| compound | space group | case | method | computed band gap [eV] |
|---|---|---|---|---|
| BaRuAs | No. 129 | (001)-plane biaxial strain: +2%, cell clamped out of plane | LDA+SOC | 0.00 |